YSe(100) (Fm-3m) grown on Sr2Sn(001) (Pnma) by r2SCAN+rVV10 → shortest distance across the interface 3.00 angstrom, interfacial dipole 0.13 eV
C2/m Ni3Sn4(001) on Fm-3m BaO(100) by r2SCAN+rVV10 → shortest distance across the interface 2.14 angstrom, interfacial dipole 2.79 eV
TiGa3(001) (I4/mmm) grown on BeO(10-10) (P6_3mc) by r2SCAN+rVV10 → shortest distance across the interface 2.17 angstrom, interfacial dipole 0.67 eV
Bi2Se3(0001) (R-3m) grown on Si(111) (Fd-3m) by r2SCAN+rVV10 → shortest distance across the interface 2.31 angstrom
Rh2P(110) (Fm-3m) grown on LaCrO3(100) (Pnma) by r2SCAN+rVV10 → shortest distance across the interface 2.02 angstrom, interfacial dipole 0.45 eV
ThN(111) (Fm-3m) grown on SiO2(10-10) (P3_221) by r2SCAN+rVV10 → shortest distance across the interface 2.34 angstrom
Cr5B3(112) (I4/mcm) grown on ZnS(10-10) (P6_3mc) [4H polytype] by r2SCAN+rVV10 → shortest distance across the interface 2.28 angstrom, interfacial dipole -0.51 eV
PtCoO2(0001) (R-3m) grown on Ba2Bi2O5(100) (P2_1/c) by r2SCAN+rVV10 → shortest distance across the interface 1.95 angstrom, interfacial dipole 1.41 eV